Calculated properties

compound, system, functional, remark, "Eb (positive = bound) vs. 2 isolated interstitial H atoms 4.1 Å into a-SiO2, EF at midgap of a-InGaZnO4 [eV]"
an O vacancy with added 2 H near the interface of amorphous SiO2 on amorphous InGaZnO4, 0.7 Å into the amorphous InGaZnO4 from interface 2, HSE06 hybrid DFT, "one site in one model; includes a wider rearrangement of the stack; an unsure charge correction; a lower structure may be missing; the passivant doesn't stay bonded at the defect; binding against interstitial H probably comes from the glass's unlike sites, not an attraction; not checked against measurements", 1.68